Calculated properties

* CuPt-ordered In0.5Ga0.5Sb, (11-20) face, 6.7-Å-thick slab: GGA-PBE E_vac − E_CBM 4.5 eV
* ordered Ge0.5Si0.5O2 in C2221, (110) face, 15.0-Å-thick slab: GGA-PBEsol E_vac − E_CBM 4.3 eV
* GeSi2 in P-3m1, (11-20) face, H-terminated 7.8 Å slab: GGA-PBEsol E_vac − E_CBM 3.5 eV
* silicon, (001) face, H-terminated 8.2 Å slab: WC E_vac − E_CBM 3.8 eV